AgIn5Se8 (P-42m), Mg-for-In substitution, site 1b at 0.5 0.5 0.5 by r2SCAN+rVV10 with HSE06 band edges → (0/-) charge transition level above the VBM 0.18 eV, (0/-) charge transition level below the CBM 1.00 eV
fresnoite (Ba2TiSi2O8), K-for-Ba substitution, in the growth that favours it most by r2SCAN with HSE06 band edges (remark: further charges may be stable) → defect formation energy at mid-gap 0.13 eV
HgZn2Te3 (010) (Cc), outermost layer HgZnTe2, subsurface Te, from the bulk band edges by HSE06 hybrid DFT → E_vac − E_CBM 4.09 eV
AgPS (Pnma), Cl-for-S substitution, in the growth that favours it most by r2SCAN with HSE06 band edges → defect formation energy at mid-gap 1.11 eV
MgGa2GeN4 (I-42m), vacant Ge site by r2SCAN with HSE06 band edges (remark: further charges may be stable) → E_ZPL (hole capture, initial charge 0) 2.00 eV, Franck-Condon shift dFC for capture of a hole by a center of charge 0 0.69 eV, average phonon energy for hole capture in charge state 0 59 meV, Huang–Rhys factor (lower bound) for hole capture in the 0 charge state 11.6, classical NMP hole-capture barrier (initial charge state 0) 0.63 eV, luminescence band maximum for radiative capture of a hole by the defect with charge 0 1.32 eV
gamma-brass Rh2Zn11, neutral vacant Rh site, Rh-rich by r2SCAN meta-GGA → formation enthalpy 1.92 eV
β-Ga2O3 (C2/m), Be on Ga's site next to Si on Ga's site by HSE06 hybrid DFT → complex binding energy ((Be_Ga–Si_Ga)[+] from Be_Ga[0] + Si_Ga[+], positive = bound) -0.02 eV, complex binding energy ((Be_Ga–Si_Ga)[0] from Be_Ga[-] + Si_Ga[+], positive = bound) 0.35 eV
Sc6In2O (111) (Fm-3m), outermost layer half a plane of O, subsurface Sc3In by r2SCAN meta-GGA → electron work function 3.82 eV
Cd5TeS4 (I-4m2), (100) surface, ending in Cd5TeS4 over Cd5TeS4 by r2SCAN+rVV10 → calculated surface band gap 0.73 eV
full-Heusler Cu2MnIn (110), outermost layer Cu2MnIn, subsurface Cu2MnIn by r2SCAN meta-GGA → electron work function 4.45 eV
BaSr3Ti4O12 (I4mm), O diffusion via vacancies, ion charge: -2, path: the easiest by r2SCAN on a learned potential's paths → Em 0.51 eV
SrIn2Se4 (Fddd), Mg-for-In substitution, site 32h at 0.09 0.0 0.95 by r2SCAN+rVV10 with HSE06 band edges (remark: further charges may be stable) → no. of unpaired electrons for defect charge 0 1, no. of unpaired electrons for defect charge -1 0.00
Gd5Y11O24 (01-1) (P1), outermost layer YO2, subsurface O, from the bulk band edges by HSE06 hybrid DFT → E_vac − E_CBM 0.37 eV
C8H14ClGaN6S2 (P-1), vacant Cl site by HSE06 hybrid DFT → (+/0) charge transition level above the VBM 1.23 eV, (+/0) charge transition level below the CBM 1.04 eV
CaGe4O9 (C2), O self-interstitial by r2SCAN with HSE06 band edges → no. of unpaired electrons for defect charge +2 0.00, no. of unpaired electrons for defect charge +1 1, no. of unpaired electrons for defect charge 0 0.00, no. of unpaired electrons for defect charge -2 0.00
MgScGaO4 (Imma), Li on Mg's site by r2SCAN with HSE06 band edges (remark: further charges may be stable) → FWHM at 300 K of the luminescence from electron capture by a centre of charge 0 0.69 eV